When interstitial Ni in β-Ga2O3 (C2/m) (charge +2, 2 unpaired electrons) is calculated with r2SCAN, the Ni self-force constant along the softest principal axis is 13.4 eV/Å², the on-site force constant of Ni along the intermediate principal axis is 17.0 eV/Å² and the on-site IFC of Ni (stiffest axis) is 22.3 eV/Å².